When Cs2MnP2O7 (space group Cm) is calculated with DFT-HSE06, the calculated band gap is 4.5 eV.